Calculated properties

## rutile TiO2 with 2 B for Ti and 1 O vacancy in 16 formula units, lowest arrangement found, stress-free, space group P1
r2SCAN+rVV10 results
remark: not checked against measurements
effective number of nearest neighbors around B: 3
maximum B displacement from the ideal position: 1.14 Å
maximum O displacement from the ideal position: 0.32 Å